DFT results

Formula  Symmetry  System  Method  Remark  Result  expt.
ordered Sn0.25Si0.25Ge0.5  Pmm2  -  PET-OMat-S (machine-learned potential)  -  formation energy 0.08 eV/atom  -
Al4Ga3InSr2Ba2  I4mm  [110], [001] shear strain component = +3%  PBEsol  -  density of states within about 0.4 eV of the Fermi level 0.367 states/eV per atom; energy relative to the unstrained cell 1.856 meV/atom; shear stress 0.740 GPa  -
Ga2CuLiSe4  I-4  -  PBEsol  -  volume 22.1 Å³/atom  -
LiTlGeF6  P312  -  r2SCAN  -  density 4.776 g/cm³; mean distance to the nearest neighbour 1.940 Å; lattice constant a 5.126 Å; lattice constant c 6.082 Å; mean distance from the Ge site to its 6 nearest neighbours 1.807 Å  -
SnSrLi2Te2Se2  Fmm2  -  r2SCAN  -  volume 28.8 Å³/atom  -
Zn4CdS2Te3  Cm  -  PBEsol  -  shear modulus (Hill average) 24.39 GPa; Young's modulus (Hill average) 63.96 GPa; Poisson's ratio (Hill average) 0.311; longitudinal speed of sound in a polycrystal 4.057 km/s; transverse speed of sound in a polycrystal 2.124 km/s; elastic Debye temperature 241.2 K  -
ZnBeS2  P-4m2  -3% (001) biaxial strain  WC  -  energy relative to the unstrained cell 12.71 meV/atom; mean in-plane stress, positive in tension -4.117 GPa  -
ordered Ta2.5Nb0.5C2  P4/m  at 1.5 gigapascals  PBEsol  -  volume 11.8 Å³/atom  -
Mo2TiSe6  P3m1  -1% (0001) biaxial strain  r2SCAN+D3(BJ)  without LO-TO splitting  highest zone-center phonon 354 cm-1  -
CoSi2N2S2  C2/m  at 2 gigapascals  r2SCAN+rVV10  -  largest spin moment on one atom 1.034 μB  -
ordered Al0.25Ga0.75Se  C2  -  LDA  -  computed smallest direct gap 0.924 eV  -
Sn4Pb2TeSe5  C2  -  r2SCAN  -  lattice constant a 7.494 Å; lattice constant b 13.29 Å; lattice constant c 7.503 Å; β of the conventional cell 109.8 °  -
W2AlCuO8  C2/c  -  PET-MAD-S 1.6 (machine-learned potential)  -  shear modulus (Hill average) 63.28 GPa; Young's modulus (Hill average) 168.1 GPa; highest zone-centre vibration of the computed cell 850.4 cm⁻¹; Poisson's ratio (Hill average) 0.329; longitudinal speed of sound in a polycrystal 5.640 km/s; transverse speed of sound in a polycrystal 2.850 km/s  -
KNaSnPbBr6  R3  -  PET-OMat-S (machine-learned potential)  -  elastic constant C44 7.55 GPa; highest zone-centre vibration of the computed cell 140.1 cm⁻¹; energy of mixing from KNaPb2Br6 and KNaSn2Br6 in the R3 structure 1.400 meV/atom; Poisson's ratio (Hill average) 0.373; longitudinal speed of sound in a polycrystal 2.423 km/s; transverse speed of sound in a polycrystal 1.089 km/s  -
Ga4GeP2Se  I-42m  -  r2SCAN  -  electron effective mass 0.33 m_e  -
ordered Mg0.5Zn0.5O  Pmmn  +1.5% (100) biaxial strain  PBEsol  -  computed band gap 2.29 eV  Mg0.5Zn0.5O (alloy): band gap 4.5 eV (film, metastable solid solution)
HgMn3Te4  P1  -  r2SCAN  -  formation energy -0.50 eV/atom  -
MgSe2  R-3m  -  PBEsol  -  volume 24.5 Å³/atom  -
calcium magnesium oxide (CaMgO2)  Pmmn  (001) plane strained biaxially by +2.4%, remaining dimensions unchanged  DD-RSH-CAM  -  computed band gap 7.13 eV  -
KLu2NbO6  R3  -  r2SCAN  -  volume 14.0 Å³/atom  -
PbSnSrRb2Se4  Cm  -  vdW-DF3-opt1  -  formation energy -1.12 eV/atom  -
GaInCr2O6  Pm  -  r2SCAN  -  elastic Debye temperature 495.4 K  -
GaV4C2As  P-6m2  -  LDA  -  density of states within about 0.2 eV of the Fermi level 0.555 states/eV per atom  -
CaSr2O3  P-3m1  (0001) plane strained biaxially by +1%, remaining dimensions unchanged  G0W0+BSE  -  refractive index at 589 nm with excitons 1.957  -
ordered Mg0.25Cd0.75O  P-43m  under uniaxial strain of +0.75% in the [110] direction  PBEsol  -  volume 15.0 Å³/atom  -
PbCdSSe  P63mc  -  BEEF-vdW  without LO-TO splitting  highest zone-center phonon 261 cm-1  -
KLa2NbO6  C2/m  +1.5% biaxial strain in the (010) plane  HSE06  -  computed smallest direct gap 5.271 eV; energy relative to the unstrained cell 4.108 meV/atom; mean in-plane stress, positive in tension 2.685 GPa  -
CuRbTe  P63/mmc  -  PBEsol  doubtful  mean electronic relative permittivity 8.975; mean lattice thermal conductivity at 300 K 2.558 W/(m K); lattice thermal conductivity across the c axis at 300 K 3.204 W/(m K); lattice thermal conductivity along the c axis at 300 K 1.267 W/(m K); mean lattice thermal conductivity at 300 K with a single isotope of each element 2.590 W/(m K); long-wavelength refractive index (mean over directions) 2.996  -
solid hydrogen peroxide (HO)  P41212  at 4 gigapascals  HSE06+D3  without LO-TO splitting  highest zone-center phonon 3357 cm-1  -
NaK2H2F  Cmcm  -  r2SCAN  -  hole mass (harmonic mean over directions) 2.833 m_e; highest zone-centre vibration of the computed cell 852.9 cm⁻¹; energy of mixing from K3H2F and Na3H2F in the I4/mmm structure 30.12 meV/atom  -
BiIn4Sb2Se  I-42m  +1% (100) biaxial strain  PBEsol  without LO-TO splitting  highest zone-center phonon 165 cm-1  -
BiIrBa2O6  P-1  -  HSE06  -  magnetic moment 0.20 μB/atom  -